Compound & Symmetry & System & Functional & Remark & Result \\
\hline
Zn4Se3O & P-43m & - & DFT-PBEsol & - & mean atomic volume 19.3 Å3/atom \\
CuPt-ordered GaAlAs2 & R3m & Se substituting for As (next to 1 Al and 3 Ga), 1 in 14 & DFT-PBE & - & lattice parameter along the a axis 4.083 Å; c 20.00 Å; ⟨d$_{NN}$⟩ (dopant site, 4-fold coordination) 2.590 Å; ΔV/V (per-atom volumes) 1.186 % \\
C14 ZrAl2 & P63/mmc & (10-10) surface, 13.7 Å film & MS2 & - & DOS within ~0.2 eV of E$_{F}$ 0.454 states/eV per atom \\
TiHfZr$_{2}$Ge$_{4}$Si$_{4}$ & C2, monoclinic & - & vdW-DF-C09 & doubtful: it includes the strain energy of another functional's geometry & ΔE$_{mix}$ vs. C2 ZrTiGe$_{2}$Si$_{2}$ and C2 ZrHfGe$_{2}$Si$_{2}$ 0.643 meV/atom \\
LuNbSe6 & Pm & - & PBE+D3(BJ) & - & DOS within ~0.2 eV of E$_{F}$ 0.252 states/eV per atom \\
AlN & - & neutral native nitrogen interstitial (N$_{i}$), 48-atom cell & DFT-r2SCAN & - & maximum atomic displacement in the host lattice 0.606 Å \\
(10$\bar{1}$1)-oriented T2-Al$_{2}$MgC$_{2}$ surface & - & 7.9 Å film & DFT-r2SCAN & - & avg. NN distance r$_{NN}$ 2.071 Å; distance between the top and bottom atomic planes of the slab 6.507 Å; closest atom–atom distance 1.957 Å \\
BiSnCu$_{2}$ & P$\bar{6}$m2, hexagonal & - & DFT-PBEsol & - & calculated VBM–CBM gap 0.00 eV \\